{"formula": "ordered Nb₀.₅Ta₀.₅W₀.₅Mo₀.₅", "sg": "Cmm2", "xc": "PET-OMat-S (machine-learned potential)", "softest optical mode frequency at q = 0 (negative if unstable) [cm⁻¹]": 86.33}